Simulation summary

compound; system; functional; remark; thermochemical threshold Eth(0 K) [eV]
reaction BiCl2(g) + e⁻ → BiCl⁺(g) + Cl(g) + 2e⁻; -; r2SCAN-D4//ωB97X-D3(BJ); not checked against measurements; 11.07
dissociative electron capture by gaseous SiHI2 to give SiHI⁻ and atomic iodine; -; PBE0-D3(BJ)//ωB97X-D3(BJ); not checked against measurements; 0.54
gas-phase ion-pair formation e⁻ + AlMeF2 → AlF2⁻ + CH3⁺ + e⁻; -; CCSD(T)//ωB97X-D3(BJ); not checked against measurements; 11.44
the gas-phase ion-pair formation e⁻ + InH3(AsH3) → InH3⁻ + AsH3⁺ + e⁻; -; PBE0-D3(BJ)//ωB97X-D3(BJ); not checked against measurements; 9.46
the gas-phase ion-pair formation e⁻ + SiMe3(NEtMe) → SiMe3⁻ + NEtMe⁺ (rearranged) + e⁻; -; PBE0-D3(BJ)//ωB97X-D3(BJ); not checked against measurements; 8.36
gas-phase ion-pair formation e⁻ + ZrMe4 → ZrMe3⁺ + CH3⁻ + e⁻; -; PBE0-D3(BJ)//ωB97X-D3(BJ); not checked against measurements; 9.46
Cl⁻ + Mo(CO)3⁺ ion-pair channel of gas-phase MoCl(CO)3 under electron impact; -; B2GP-PLYP-D3(BJ)//ωB97X-D3(BJ); not checked against measurements; 8.26
gas-phase ion-pair formation e⁻ + AlF3(NCMe) → AlF2(NCMe)⁺ + F⁻ + e⁻; NCMe: acetonitrile; r2SCAN-D4//ωB97X-D3(BJ); not checked against measurements; 9.62
gas-phase ion-pair formation e⁻ + BF3(NCMe) → BF3⁻ + MeCN⁺ + e⁻; NCMe: acetonitrile; PBE0-D3(BJ)//ωB97X-D3(BJ); not checked against measurements; 12.56
H⁻ + GaI⁺ ion-pair channel of gas-phase GaHI under electron impact; -; r2SCAN-D4//ωB97X-D3(BJ); not checked against measurements; 9.59
gas-phase dissociative ionization e⁻ + GeMe2(NH2)2 → GeMe2(NH2)⁺ + NH2 + 2 e⁻; -; B2GP-PLYP-D3(BJ)//ωB97X-D3(BJ); not checked against measurements; 9.62
the gas-phase dissociative ionization e⁻ + NbBr2 → NbBr + Br⁺ + 2 e⁻; -; ωB97M-V//ωB97X-D3(BJ); not checked against measurements; 15.94
gas-phase dissociative ionization e⁻ + SiCl4(NHMe2) → SiCl4 + HNMe2⁺ + 2 e⁻; -; ωB97M-V//ωB97X-D3(BJ); not checked against measurements; 8.37
gas-phase dissociative electron attachment e⁻ + ZnEt(iPr) → ZnEt⁻ + iPr; -; ωB97M-V//ωB97X-D3(BJ); not checked against measurements; 1.81
the gas-phase dissociative ionization e⁻ + AlH(OH) → Al(OH) + H⁺ + 2 e⁻; -; ωB97M-V//ωB97X-D3(BJ); not checked against measurements; 14.76
dissociative attachment process e + RuOBr4 → Br⁻ + RuOBr3 in the gas phase; -; CCSD(T)//ωB97X-D3(BJ); "not checked against measurements; some of this molecule's thresholds have a large triples correction"; -2.04
gas-phase dissociative electron attachment e⁻ + SiMe3(acac) → SiMe2(acac)⁻ (rearranged) + CH3; acac: acetylacetonato; PBE0-D3(BJ)//ωB97X-D3(BJ); not checked against measurements; 1.86
dissociative electron capture by gaseous SiFClI to give SiClI⁻ and atomic fluorine; -; r2SCAN-D4//ωB97X-D3(BJ); not checked against measurements; 3.25
gas-phase dissociative ionization e⁻ + ZnMe2(thf) → ZnMe(thf)⁺ + CH3 + 2 e⁻; thf: tetrahydrofuran; r2SCAN-D4//ωB97X-D3(BJ); not checked against measurements; 7.93
Cl⁻ + SnCl2(OAc)⁺ ion-pair channel of gas-phase SnCl3(OAc) under electron impact; -; r2SCAN-D4//ωB97X-D3(BJ); not checked against measurements; 7.59
gas-phase electron-impact dissociative ionization CrOCl4 + e⁻ → Cl⁺ + CrOCl3 + 2e⁻; -; B2GP-PLYP-D3(BJ)//ωB97X-D3(BJ); "not checked against measurements; spin-contaminated"; 14.17
the gas-phase dissociative electron attachment e⁻ + Se(tBu)Cl → SeCl⁻ + tBu; -; ωB97M-V//ωB97X-D3(BJ); not checked against measurements; 0.11
gas-phase dissociative ionization e⁻ + ZnMe(iPr) → Zn(iPr) + CH3⁺ + 2 e⁻; -; ωB97M-V//ωB97X-D3(BJ); not checked against measurements; 12.77
dissociative attachment process e + SbClBr → Br⁻ + SbCl in the gas phase; -; B2GP-PLYP-D3(BJ)//ωB97X-D3(BJ); not checked against measurements; -0.56
gas-phase ion-pair formation e⁻ + InMe(tBu) → In(tBu)⁺ + CH3⁻ + e⁻; -; ωB97M-V//ωB97X-D3(BJ); not checked against measurements; 7.57
the gas-phase dissociative electron attachment e⁻ + PtOBr → PtBr + O⁻; -; r2SCAN-D4//ωB97X-D3(BJ); "not checked against measurements; a ground state's spin is unsure"; 3.19
gas-phase dissociative electron attachment e⁻ + Mo(CO)3(CNMe) → Mo(CO)3 + CNMe⁻ (as loosely held pieces); CNMe: methyl isocyanide; B2GP-PLYP-D3(BJ)//ωB97X-D3(BJ); not checked against measurements; 2.06
O⁻ + ReOF3⁺ ion-pair channel of gas-phase ReO2F3 under electron impact; -; PBE0-D3(BJ)//ωB97X-D3(BJ); not checked against measurements; 13.86
electron-impact production of F⁺ from gaseous VF with neutral V and 2 free electrons in the final state; -; B2GP-PLYP-D3(BJ)//ωB97X-D3(BJ); "not checked against measurements; a ground state's spin is unsure"; 22.84
gas-phase dissociative ionization e⁻ + GaEt → Ga + C2H5⁺ + 2 e⁻; -; ωB97M-V//ωB97X-D3(BJ); not checked against measurements; 10.39
gas-phase electron-impact dissociative ionization CH2I2 + e⁻ → H⁺ + CHI2 + 2e⁻; -; PBE0-D3(BJ)//ωB97X-D3(BJ); -; 17.56
the gas-phase dissociative ionization e⁻ + SeMe(vinyl) → SeMe + C2H3⁺ + 2 e⁻; -; CCSD(T)//ωB97X-D3(BJ); not checked against measurements; 11.74